SiClN(C(CH3)(NCH(CH3)2))(CH(CH3)2) adsorbed on Ni/Si-terminated NiSi(010) (axes b < a < c)
functional: rev-vdW-DF2
adsorbate N–Si bond length: 1.76 Å
adsorbate Si–Cl bond length: 2.13 Å